DFT results

[r²SCAN] hexagonal Al3Ba4Ge5 [P-6m2], (0001) face, AlGe termination above Ba: WF = 4.80 eV
[r²SCAN] rhombohedral ZnIr3Sc4 [R-3m], (01-12) face, 2 Sc termination above 2 Ir: WF = 2.82 eV
[r²SCAN] tetragonal CoLaGe3 [I4mm], (1 0 1) face, Ge termination above Ge and Co: WF = 4.74 eV
[r²SCAN] Co2B [Fddd], (010) surface, ending in Co over Co2B2: WF = 4.49 eV
[r²SCAN] tetragonal GaCoMn [I4mm], (1 0 1) face, Co termination above Ga: WF = 4.05 eV
[r²SCAN] orthorhombic Fe2CuSr3O8 [Pmmm], (0 1 0) face, Sr3O3 termination above CuFe2O5: WF = 2.71 eV
[r²SCAN] pyrochlore ytterbium ruthenate, (1 0 0) face, a half-occupied layer of Yb2Ru2 termination above O: WF = 3.54 eV
[r²SCAN] tetragonal ZnZr2 [I4/mmm], (1 0 3) face, ZnZr2 termination above ZnZr2: WF = 4.18 eV
[r²SCAN] hexagonal SnZnCa [P6_3mc], (10-12) face, a half-occupied layer of Zn termination above Sn: WF = 3.99 eV
[r²SCAN] tetragonal Al4Ag8La [I4/mmm], (1 0 0) face, Ag termination above Ag and 4 Al: WF = 4.48 eV
[r²SCAN] tetragonal SnNi2Sc2 [P4/mbm], (1 1 0) face, a half-occupied layer of Sc termination above 2 Sn: WF = 4.06 eV
[r²SCAN] monoclinic W10O29 [P2/m], (1 0 -1) face, O termination above O, WO2, O, O and WO2: WF = 4.95 eV